Simulation summary

## Sc5Al2N7 [C2/m]
MS2 results
remark: doubtful: it includes the strain energy of another functional's geometry
enthalpy of formation: -1.76 eV/atom

## MgPbZnS3 [Imm2]
GLLB-SC results
effective mass of electrons: 0.39 m_e

## KSr2Ni8Sn3 intermetallic [Pnnm]
DFT-PBE results
magnetic moment: 0.00 μB/atom

## Th2MnN3 [C2/m]
DFT-r2SCAN results
magnetic moment: 0.00 μB/atom